First-principles data

Formula & Space group & System & Theory & Remark & Result \\
\hline
spinel MgTi$_{2}$O$_{4}$ & - & +1% biaxial strain in the (110) plane & DFT (LDA) & - & density of states N(E) averaged over approximately E$_{F}$ ± 0.4 eV 0.577 states/eV per atom; strain-induced change in total energy 1.820 meV per atom; mean biaxial stress (tension positive) 2.724 GPa \\
ordered Sn$_{0.25}$Ge$_{1.75}$Pb & P3m1 & - & DFT-HSE06 & doubtful & density of states N(E) averaged over approximately E$_{F}$ ± 0.4 eV 0.166 states/eV per atom \\
Au4Pb4BiSb3 & P-43m & - & DFT-r2SCAN & doubtful & density of states N(E) averaged over approximately E$_{F}$ ± 0.4 eV 0.295 states/eV per atom \\
ordered PtGe$_{0.5}$Si$_{0.5}$ & Pmn2$_{1}$ & on the lattice of Ni2GeSi & DFT-HSE06 & - & density of states N(E) averaged over approximately E$_{F}$ ± 0.4 eV 0.158 states/eV per atom \\
CaCdSi & Cmcm & - & DFT-HSE06 & - & density of states N(E) averaged over approximately E$_{F}$ ± 0.4 eV 0.121 states/eV per atom \\
Nb$_{2}$TaV$_{3}$ & R$\bar{3}$m & - & DFT-PBEsol & - & density of states N(E) averaged over approximately E$_{F}$ ± 0.4 eV 1.208 states/eV per atom; Hill shear modulus 43.57 GPa; Young's modulus E in the Hill approximation 121.7 GPa; highest Γ-point phonon frequency of the simulation cell 354.4 cm-1; excess enthalpy over a mechanical mixture of Fd$\bar{3}$m NbV$_{2}$ and Fd$\bar{3}$m NbTa$_{2}$ 11.03 meV per atom; ν$_{VRH}$ 0.397 \\
Ta$_{2}$NiAl$_{3}$ & P6$_{3}$/mmc & at 10 GPa & SOGGA & - & density of states N(E) averaged over approximately E$_{F}$ ± 0.4 eV 0.417 states/eV per atom \\
Co$_{2}$NiRu$_{5}$ & I4/mmm & - & DFT-PBEsol & - & density of states N(E) averaged over approximately E$_{F}$ ± 0.4 eV 1.320 states/eV per atom; spin polarisation of the electronic states near the Fermi level 1.76 %; Hill shear modulus 161.1 GPa; Young's modulus E in the Hill approximation 410.5 GPa; highest Γ-point phonon frequency of the simulation cell 252.5 cm-1; largest single-site spin moment (m$_{max}$) 0.548 μ_B \\